Calculated properties

zinc cyanamide (110) (space group I-42d), 12.4 Å thick film | HSE06 | electron affinity (EA) 2.42 eV
Ca3STe2 (11-20) (space group P-3m1), 4.3 Å thick film | SCAN+rVV10 (remark: doubtful: it includes the strain energy of another functional's geometry) | E_surf 0.67 J m-2
BaCaGa2Pt2 (space group P-3m1) | HSE06 (remark: doubtful: it includes the strain energy of another functional's geometry) | formation energy -0.88 eV atom⁻¹
In2AlGa5P6Sb2 (space group Cm) | r²SCAN | formation energy -0.34 eV atom⁻¹
Ag2As2Rb4S7Se (space group P1), dopants far apart | GGA-PBEsol | pair association energy (negative favors association) -0.004 eV
BaPb3 (0001) (space group R-3m), 22.9 Å thick film | PET-OMAD-S (machine-learned potential) | E_surf 0.31 J m-2
HfMn6Ge6 (space group P6/mmm), neutral Ge vacancy (site 3 of 3), 39-atom cell, from the pure elements | GGA-PBEsol | formation energy 2.58 eV
As4Ba2Cu3Mg (space group P-4m2), neutral missing As atom (site 2 of 3), 30-atom supercell | r²SCAN | average outward movement of the atoms coordinating the defect site 0.171 Å | maximum host-atom displacement Δr_max 0.177 Å